Computed values

Formula & Space group & Case & Method & Result \\
\hline
hexagonal Gd2O3 & - & [1-100] axis strained uniaxially by -1.5% & rigid-ion Morse (force field) & lowest optical phonon at the zone centre (negative if imaginary) 87.41 cm⁻¹ \\
vanadium tantalum niobium carbide VTaNbC3 & Cm, monoclinic & - & r²SCAN & volume 10.5 Å³/atom \\